Sn2Ge3C (Cm, No. 8) was studied in DFT-r2SCAN, where its density of states within about 0.4 eV of the Fermi energy equals 0.138 states/eV per atom.

The (100) surface of CaAuBiSe3 (P21/m) (15.1 Å film) was studied in PBEsol+D3, where its E_vac − E_VBM equals 4.8 eV.